Simulation summary

Q: What does HSE06 on r²SCAN geometries give for an O atom (bonded to 1 In, 1 Ga and 2 Zn; 3.41 Å from the defect) at interstitial H (charge -1; as H on metal; nearest metals Zn at 1.7 Å, In at 1.8 Å, Ga at 2.5 Å, Zn at 3.3 Å and Zn at 3.3 Å) in amorphous InGaZnO4 generated with a cooling rate of 270 K/ps (remark: such values missed their lab check; a learned potential made the glass; usually not the lowest form at this charge)?
A: The NQCC C_Q for ¹⁷O is -3.99 MHz.